Compound  Theory  Shortest bond from adsorbate C to surface Ir [Å]  Shortest bond from adsorbate O to surface Ir [Å]  C-H bond length within the adsorbate [Å]  Longest C-C bond length within the adsorbate [Å]  Longest C-O bond length within the adsorbate [Å]
Ir(100) with adsorbed CHCC(O)O  rev-vdW-DF2  2.07  2.12  1.10  1.50  1.41